DFT results

At the DFT (r2SCAN) level, Al4Rh2LaSr [Amm2, orthorhombic] shows an Al 3p orbital occupancy per atom of 2.2 and a band center ε_3p − E_F of occupied Al states of -2.68 eV.

At the DFT (r2SCAN) level, Zn5Zr4Y [P4/mmm, tetragonal] shows a maximum ρλ over the transport axes of 65.1 ×10⁻¹⁶ Ω m².

At the DFT (r2SCAN) level, ZrRhZn [Cmcm] shows a mean atomic volume of 17 Å^3/atom.

At the r2SCAN+rVV10 level, C12H17ClFNO [P21] shows a V_zz at the F nucleus of 27.2 ×10²¹ V/m² and a quadrupole asymmetry parameter for fluorine of 0.17.

At the DFT (r2SCAN) level, Tc3MoTi2 [P4/mmm, tetragonal] shows a mean Bader basin volume V_Bader of Ti of 9.5 Å^3, a mean Bader basin volume V_Bader of Mo of 14.1 Å^3 and a mean Bader basin volume V_Bader of Tc of 18.7 Å^3.

According to DFT (r2SCAN), Ca2AgHgF8 [P-1] has a density of states effective mass for electrons of 28 m_0, a 300 K effective density of conduction-band states N_C of 3.7e+21 cm^-3, a spacing of the two lowest conduction bands in the spin channel of the CBM of 1.86 eV, a hole mass of 24 m_0, a hole density-of-states effective mass of 15 m_0 and an effective density of states in the valence band at room temperature of 1.4e+21 cm^-3.

At the DFT (r2SCAN) level, AuCaBa [Pbca, orthorhombic] shows a density of states at the Fermi level of 0.80 per eV per atom.

According to DFT (r2SCAN), Pt9Zn2Ga [P4/mmm] has a calculated E_g of 0.0 eV.

At the r2SCAN+rVV10 level, SnAs2 [Pa-3, cubic] shows a V_zz at the Sn nucleus of 0.09 ×10²¹ V/m², a quadrupole asymmetry parameter for tin of 0.00, a V_zz at the As nucleus of 9.50 ×10²¹ V/m², a quadrupole asymmetry parameter for arsenic of 0.00, a modulus of the arsenic nuclear quadrupole coupling e²Qq/h of 71.5 MHz and a highest As NQR frequency of 35.7 MHz.

At the DFT (r2SCAN) level, ordered ScTe0.5Se0.5 [P6_3/mmc, hexagonal] shows a PDOS(E_F) of scandium 3d orbitals per eV per atom of Sc of 0.67, a PDOS(E_F) of tellurium 5s orbitals per eV per atom of Te of 0.003, a PDOS(E_F) of tellurium 5p orbitals per eV per atom of Te of 0.032 and a PDOS(E_F) of selenium 4p orbitals per eV per atom of Se of 0.018.

According to DFT (r2SCAN), Cu3Er2TlS5 [Cmcm, orthorhombic] has a G of 34.8 GPa, a modulus of elasticity in tension of 88.6 GPa, a Poisson coefficient of 0.27, a volumetric mass density of 6.77 g/cm³, a bulk modulus B of 65.0 GPa and a universal anisotropy index A^U of 0.28.

At the r2SCAN+rVV10 level, PdAsSe3 [P2_1/m, monoclinic] shows an average Pd Bader charge of 0.27 e, an average As Bader charge of 0.53 e and an average Se Bader charge of -0.27 e.